Compound  Symmetry  Theory  Result
ScTiBe<sub>2</sub>Si<sub>2</sub>  P-3m1, trigonal  r²SCAN  electrons per atom (filled shells, Sc 3d) 1.9; band centre from the Fermi level (filled shells, Sc 3d) -1.83 eV; electrons per atom (filled shells, Ti 3d) 2.9; band centre from the Fermi level (filled shells, Ti 3d) -1.95 eV; electrons per atom (filled shells, Si 3p) 2.9; band centre from the Fermi level (filled shells, Si 3p) -3.39 eV
Rb3LiSi4  Pnma  r²SCAN  electrons per atom (filled shells, Rb 4p) 6.0; band centre from the valence band top (filled shells, Rb 4p) -12.02 eV; electrons per atom (filled shells, Si 3p) 3.1; band centre from the valence band top (filled shells, Si 3p) -1.80 eV